DFT results

Task: estimate the DFT (r2SCAN) result for a neutral S vacancy in chalcopyrite AgInS2 [I-42d].
Answer: total magnetic moment change ΔM upon vacancy formation 0.00 μ_B

Task: estimate the DFT (r2SCAN) result for a neutral Pd-site vacancy (V_Pd) in PdNbSi [Pnma, #62].
Answer: total magnetic moment change ΔM upon vacancy formation 0.00 μ_B

Q: What does DFT (r2SCAN) give for a neutral S-site vacancy (V_S) in GeSiS3 [P2_1/c, #14]?
A: The total magnetic moment change ΔM upon vacancy formation is 0.00 μ_B.

Q: What does DFT (r2SCAN) give for a neutral Pt-site vacancy (V_Pt) in ZnPt2Ca2 [Immm, #71]?
A: The total magnetic moment change ΔM upon vacancy formation is 0.00 μ_B.

Q: What does DFT (r2SCAN) give for a neutral Ca-site vacancy (V_Ca) in Bi2Ca4O [I4/mmm, #139]?
A: The total magnetic moment change ΔM upon vacancy formation is 0.00 μ_B.

Task: estimate the hybrid DFT (HSE06) result for a neutral O-site vacancy (V_O) in Ga2SrB2O7 [Cmcm, #63].
Answer: total magnetic moment change ΔM upon vacancy formation 0.00 μ_B

Q: What does DFT (r2SCAN) give for a neutral In vacancy in InAlN2 [Pna21]?
A: The total magnetic moment change ΔM upon vacancy formation is 3 μ_B.

Task: estimate the r2SCAN+rVV10 result for a neutral Ag-site vacancy (V_Ag) in GaInCuAgTe4 [I-4, #82].
Answer: total magnetic moment change ΔM upon vacancy formation 0.00 μ_B

Task: estimate the DFT (r2SCAN) result for a neutral O-site vacancy (V_O) in Ti2HfO6 [Pbcn, #60].
Answer: total magnetic moment change ΔM upon vacancy formation 0.00 μ_B

Task: estimate the r2SCAN+rVV10 result for a neutral Te-site vacancy (V_Te) in Bi2La3Te [Immm, #71].
Answer: total magnetic moment change ΔM upon vacancy formation 0.00 μ_B

Task: estimate the DFT (r2SCAN) result for a neutral Nb-site vacancy (V_Nb) in Pt3Nb5 [Cmmm, #65].
Answer: total magnetic moment change ΔM upon vacancy formation 0.00 μ_B

Task: estimate the DFT (r2SCAN) result for a neutral Ga-site vacancy (V_Ga) in Ga5Pt3Na2 [Ibam, #72].
Answer: total magnetic moment change ΔM upon vacancy formation 0.00 μ_B

Q: What does DFT (r2SCAN) give for a neutral N-site vacancy (V_N) in GaBa3N3 [P6_3/m, #176] (remark: unsure)?
A: The total magnetic moment change ΔM upon vacancy formation is 0.00 μ_B.

Q: What does r2SCAN+rVV10 give for a neutral Ag-site vacancy (V_Ag) in Ag2GeTe2S [Cmc2_1, #36]?
A: The total magnetic moment change ΔM upon vacancy formation is 0.00 μ_B.

Q: What does DFT (r2SCAN) give for a neutral N-site vacancy (V_N) in Zr2ScN3 [Immm, #71]?
A: The total magnetic moment change ΔM upon vacancy formation is 0.00 μ_B.

Task: estimate the r2SCAN+rVV10 result for a neutral Te vacancy in CdZn4Te5 [I-4].
Answer: total magnetic moment change ΔM upon vacancy formation 0.00 μ_B